Simulation summary

- TiAl3-type TaPt<sub>3</sub>: PBEsol+SOC mean density of states in a window of roughly ±0.2 eV centred on E<sub>F</sub> 0.395 states/eV per atom, mean Fermi speed 5.044 10⁵ m/s
- Zr<sub>6</sub>WPt (#139), -0.8% uniaxial strain along [110]: HSE mean density of states in a window of roughly ±0.2 eV centred on E<sub>F</sub> 0.795 states/eV per atom, energy difference ΔE with respect to the unstrained lattice 0.633 meV per atom, uniaxial normal stress (compression negative) -1.360 GPa
- HfV<sub>2</sub>C<sub>2</sub> (#166): AM05 mean density of states in a window of roughly ±0.2 eV centred on E<sub>F</sub> 0.436 states/eV per atom
- Ta<sub>5</sub>Fe (#123), -2.4% biaxial strain in the (100) plane: HSEsol mean density of states in a window of roughly ±0.2 eV centred on E<sub>F</sub> 0.756 states/eV per atom, spin polarisation in the vicinity of the Fermi level 7.79 %, maximum atom-resolved spin moment 2.300 Bohr magnetons, energy difference ΔE with respect to the unstrained lattice 18.72 meV per atom, average of the two in-plane principal stresses (tension taken as positive) -7.516 GPa